Calculated properties

1. VNi5Ga4 in P4/mmm: DFT (r2SCAN) absorption of a small sphere in water (400 to 700 nm) 18 μm²/μm³, absorption of a small sphere in water (700 to 1350 nm) 7.2 μm²/μm³